DFT results

Formula; Symmetry; System; Method; Remark; Result
BiMnO3; Pnma; (001) surface, 10.8 Å film; r²SCAN+rVV10; -; net magnetic moment 0.8 μB per atom
Ba2Au3Sn4As; P-4m2; neutral Sn vacancy (VSn) (site 2 of 3), 30-atom cell, from the pure elements; DFT-r2SCAN; doubtful; formation energy 1.0 eV
nickel(II) aluminate (NiAl2O4); I41/amd; Al-site As (AsAl), 1 in 8; PBEsol+DMFT; -; "largest lasting moment of a d shell in the paramagnet 1.932 μB; largest instantaneous moment of a d shell 1.953 μB"
LaAuS2; Pnnm; S-site Te (TeS), 1 in 16; HLE16; -; "computed widest gap near the Fermi level 0.675 eV; computed gap between filled and empty levels 0.675 eV"
ZnNi2Se4; I41/amd; neutral Zn interstitial, 28-atom cell; DFT-r2SCAN; doubtful: a label or description may not fit the structure that was computed; density of states within about 0.4 eV of the Fermi level 0.601 states/eV per atom
Hg2SeTe; P-4m2; Se-site Br (BrSe), 1 in 8; PET-MAD-S 1.6 (machine-learned potential); -; substitution energy -0.6 eV
In2Ga2STe3; R3m; -; DFT-HSE06; -; computed band gap 0.0 eV
Cr2Te2BrI; Pmm2; -; r²SCAN+D3(BJ); -; "lattice constant a 3.828 Å; lattice constant b 5.460 Å; lattice constant c 8.068 Å; density 5.574 g/cm³; mean distance to the nearest neighbour 2.658 Å; mean spacing of the layers 8.068 Å"